{"formula": "ZrCo2Ni4", "sg": "I4/mmm", "xc": "AM05", "density of states within about 0.2 eV of the Fermi level [states/eV per atom]": 1.147, "spin polarisation near the Fermi level [%]": -39.90, "largest spin moment on one atom [μB]": 1.354}
{"formula": "YScGa", "sg": "P4/nmm, no. 129", "case": "(100) face, d_slab = 8.5 Å", "xc": "DFT (r2SCAN)", "density of states within about 0.2 eV of the Fermi level [states/eV per atom]": 1.141}
{"formula": "Y3MnAl3Ge2", "sg": "P-62m, no. 189", "case": "(10-10) face, d_slab = 11.9 Å", "xc": "DFT (r2SCAN)", "remark": "not the ground state", "density of states within about 0.2 eV of the Fermi level [states/eV per atom]": 0.401, "spin polarisation near the Fermi level [%]": -50.57, "largest spin moment on one atom [μB]": 3.258}
{"formula": "MgHf5Ir6", "sg": "Immm", "case": "(001) surface, 13.0 Å film", "xc": "hybrid DFT (HSE06)", "remark": "doubtful", "density of states within about 0.2 eV of the Fermi level [states/eV per atom]": 0.543}
{"formula": "Hf5VRu4", "sg": "P4/mmm, no. 123", "case": "(110) face, d_slab = 6.8 Å", "xc": "DFT-PBEsol", "remark": "doubtful", "density of states within about 0.2 eV of the Fermi level [states/eV per atom]": 0.818, "spin polarisation near the Fermi level [%]": -3.05, "largest spin moment on one atom [μB]": 2.067}
{"formula": "RhPt4", "sg": "R-3m, no. 166", "case": "(10-11) face, d_slab = 7.1 Å", "xc": "hybrid DFT (HSE06)", "density of states within about 0.2 eV of the Fermi level [states/eV per atom]": 0.782}
{"formula": "Ca2Pt2Cd", "case": "(010) film, about 9 Å thick, with Ni for the outermost Pt", "xc": "DFT (r2SCAN)", "density of states within about 0.2 eV of the Fermi level [states/eV per atom]": 0.422}
{"formula": "CaMnFeGe2", "sg": "I-4m2, no. 119", "xc": "HSE12s", "density of states within about 0.2 eV of the Fermi level [states/eV per atom]": 0.265, "spin polarisation near the Fermi level [%]": 20.80, "largest spin moment on one atom [μB]": 3.945}